Computed values

PBEsol ΔSCF on r2SCAN+rVV10 geometries gives a surface Zn atom (bonded to 3 O, and to O of the adsorbate; level with the adsorbate-free surface's top heavy atom) beside intact adsorbed MeOH on clean (10-10) surface of wurtzite ZnO (coverage 0.75 per nm²) (remark: its calibration, in a metal, may not carry over) a core-level Zn 2p3/2 binding energy (from the vacuum level of the adsorbate-free surface, calibrated to one measured line) of 1026.23 eV.